Computed values

- Li2TiF6 (P42/mnm), (101) surface, ending in LiF over F, from the bulk band edges: r2SCAN electron affinity χ 4.22 eV
- orthorhombic BaAgScS3 (Pnma), La(Ba): HSE06 (+/0) defect level above the top of the valence band 1.84 eV, donor ionization energy (+/0) 0.04 eV
- triclinic CaAs3 (100) surface (P-1), terminated by As over Ca: r2SCAN surface energy 0.76 J/m2
- tetragonal BaAu2O4 (I41/a), V(Au): r2SCAN with HSE06 band edges (2−/3−) defect level above the top of the valence band 2.32 eV, (2−/3−) defect level below the bottom of the conduction band 0.78 eV
- zincblende AlAs, diffusion of interstitial In, q = +3: RPA+ on HSE06's orbitals E_mig for diffusion in three dimensions 1.53 eV
- cubic Sr11In7 (100) surface (Fm-3m), terminated by half a layer of Sr over Sr6In4: r2SCAN E_vac − EF 2.61 eV
- cubic NaPrTe2 (Fd-3m), Zr(Pr): HSE06 (remark: further charges may be stable; 4f levels left out) (+/0) defect level above the top of the valence band 1.38 eV, donor ionization energy (+/0) 0.24 eV
- rhombohedral Ba3SrZn2W2O12 (R3m), vanadium at the Zn position, on the 3a site, fractional coordinates 0, 0, 0.12: r2SCAN with HSE06 band edges (remark: further charges may be stable) zero-phonon transition energy for hole capture by the q = +2 defect 2.71 eV, lattice reorganization energy λ (h⁺ capture, initial q = +2) 1.20 eV, ⟨ħω⟩ (h⁺ capture, initial q = +2) 71 meV, S (Huang–Rhys, lower bound) for h⁺ capture at q = +2 17.0, classical activation energy for non-radiative capture of a hole by the defect with charge +2 0.47 eV, luminescence band maximum for radiative capture of a hole by the defect with charge +2 1.50 eV
- RuPS (P21/c), Br on S's site: DD-RSH-CAM (+/0) defect level above the top of the valence band 0.47 eV, donor ionization energy (+/0) 0.58 eV, acceptor ionization energy (0/−) 0.79 eV, (0/−) defect level below the bottom of the conduction band 0.26 eV
- orthorhombic Ca3In2P4 (110) surface (Pnnm), terminated by P over In, Ca and P, from the bulk band edges: r2SCAN electron affinity χ 3.39 eV
- orthorhombic Y2MoO5 (Pnma), neutral V(Y), Y-rich growth conditions: r2SCAN+U change in net magnetic moment -3 Bohr magnetons
- Zn3BeTe4 (P-43m), Li on Be's site, in the growth that favours it most: r2SCAN+rVV10 with HSE06 band edges formation energy (EF = Eg/2) -0.47 eV
- hexagonal YNi5 (10-11) surface (P6/mmm), terminated by half a layer of Ni over Ni and Ni and, on the other side, terminated by half a layer of Ni over YNi2: r2SCAN average surface energy 2.18 J/m2, mean direction-averaged surface stress (tensile positive) 1.5 N/m
- cubic Sc6Ru7Al16 (110) surface (Fm-3m), terminated by Sc2Ru3Al8 over 2 Al: r2SCAN E_vac − EF 4.38 eV
- cubic Co (111) surface (Fm-3m), terminated by Co over Co: r2SCAN Δz of surface Co (positive away from the slab center) -0.07 Å
- orthorhombic Mg2SnS4 (Pnma), N(S), on the 4c site with fractional coordinates (0.41, 0.25, 0.3): r2SCAN with HSE06 band edges unpaired-electron count n_unp at a net charge of +3 0.00, unpaired-electron count n_unp at a net charge of 0 1, unpaired-electron count n_unp at a net charge of -1 0.00